formula, case, functional, remark, result
c-boron monoarsenide, "C-Si pair (C(As)–Si(B)), charge 0, C3v symmetry, local vibrational mode: the 2nd highest of 9, 2-fold degenerate", DFT (r2SCAN), may lie within the host's longitudinal optical band, harm. freq. 746 cm^-1; vibrational wavenumber in the harmonic approximation using a cell with 64 sites and a single k point 767 cm^-1
β-Si3N4(0001) with surface densities of 6.0 nm⁻² for NH2 and 6.0 nm⁻² for NH, "band of the antisymmetric C-H stretch of CH3 bonded to C (2 modes per cell) at the reacting site after the step N-Hf(NH2)(NEtMe)2* + NH3 → N-Hf(NH2)2(NEtMe)* + HNEtMe (earlier: Hf(NEtMe)4 binds at N-H and loses NEtMe as HNEtMe, then NH3 replaces the grafted group's NEtMe with NH2, releasing HNEtMe), cell area 1.5 nm²", rev-vdW-DF2, such values missed their lab check in r2SCAN+rVV10; the product may have lower forms, harmonic band position averaged over modes with intensities as weights 3005 cm^-1